Calculated properties

1. thermal ALD of HfSi on Si-terminated HfSi(210) (axes b < c < a) from Hf(N(CH3)2)3Cp, then SiH2Cl2, doses: 10 Pa for 2 s then 100 Pa for 10 s, with 5 s purges: a mean-field microkinetic model on optB88-vdW//rev-vdW-DF2 (worse than guessing on published processes) (remark: this model missed its lab check; the model has no sink for the precursor's carbon, so any that stays limits growth; no growth of HfSi, with solid SiC favoured; that may be false, as this functional puts deposition too far uphill) net Hf growth per cycle (100 °C) 0.00 atoms/nm², net Si growth per cycle (100 °C) 0.00 atoms/nm², net Hf growth per cycle (200 °C) 0.00 atoms/nm², net Si growth per cycle (200 °C) 0.00 atoms/nm², net Hf growth per cycle (300 °C) 0.00 atoms/nm², net Si growth per cycle (300 °C) 0.00 atoms/nm²
2. thermal ALD of HfN on Hf/N-terminated HfN(100) from HfCpCl3, then (CH3)3CNH2, doses: 10 Pa for 2 s then 100 Pa for 10 s, with 5 s purges: a mean-field microkinetic model on rev-vdW-DF2 (worse than guessing on published processes) (remark: this model missed its lab check; the model lacks some of a nitride's states, so a lack of growth may be false; growth from the precursor alone may be false; the model has no sink for the precursor's carbon, so any that stays limits growth; no growth of HfN; that may be false, as this functional puts deposition too far uphill) net Hf growth per cycle (100 °C) 0.00 atoms/nm², net N growth per cycle (100 °C) 0.00 atoms/nm²